DFT results

DFT-HSE06 gives a (001) slab of PdHg (P2_13, #198) (slab thickness = 13.0 Å) a near-Fermi-level density of states (DOS, window half-width ≈ 0.2 eV) of 0.220 states/eV per atom. v2-sregTM predicts that the (010) surface of IrCoNiAl3 (Amm2) (8.2 Å film) (remark: doubtful) has a near-Fermi-level density of states (DOS, window half-width ≈ 0.2 eV) of 0.416 states/eV per atom and a near-EF spin polarization of -16.68 %. MGGAC predicts that the (100) surface of LaMnFeSi2 (I-4m2) (7.9 Å film) has a near-Fermi-level density of states (DOS, window half-width ≈ 0.2 eV) of 0.563 states/eV per atom, a near-EF spin polarization of 1.70 % and a maximum spin magnetic moment on a single atom of 3.754 μB. MS1 predicts that the (100) surface of Hf4AlP (I422) (13.1 Å film) has a near-Fermi-level density of states (DOS, window half-width ≈ 0.2 eV) of 0.548 states/eV per atom.